DFT results

At the LDA level, the SnAuPd (110) surface [I4mm] (15.0 Å film) (remark: doubtful: it includes the strain energy of another functional's geometry) shows a surface energy per unit area of 0.77 J/m^2.